Neutral Al on the Ti site (AlTi) (15-fold site) in Ti3AlO in Cmcm (30-atom simulation cell, with respect to the elemental phases) was studied in AM05 (remark: doubtful: it includes the strain energy of another functional's geometry), where its formation energy equals 1.14 eV. Within r²SCAN, ZrFe2OsB2 in Cmmm (remark: doubtful: it includes the strain energy of another functional's geometry) is found to have an energy of mixing from ZrFe3B2 and ZrOs3B2 in the P6/mmm structure of -52.28 meV/atom. MoPt4Ni3 in C2/m was studied in vdW-DF-cx (remark: doubtful), where its spin polarisation near the Fermi level equals -10.92 %. A neutral N-site vacancy (VN) (site 2 of 3) in Ta4WC2N3 in Cm (30-atom simulation cell, with respect to the elemental phases) was studied in HSE06 (remark: doubtful: it includes the strain energy of another functional's geometry), where its formation energy equals 3.75 eV. ScIn3Ti2Zn2N2 in Fmmm was studied in PBEsol, where its volume equals 16.7 Å³/atom. LiBa3SrB3N6 in R-3m was studied in PBEsol, where its volume equals 16.1 Å³/atom. Within HSE06, Li replacing Mn (LiMn) in MnAl6 in Cmcm (1 out of 4) is found to have a density of states within about 0.4 eV of the Fermi level of 0.268 states/eV per atom. The (010) surface of Ca6Pd5Ag in Cmmm (22.3 Å film) was studied in r2SCAN-L (remark: doubtful), where its density of states within about 0.2 eV of the Fermi level equals 0.299 states/eV per atom.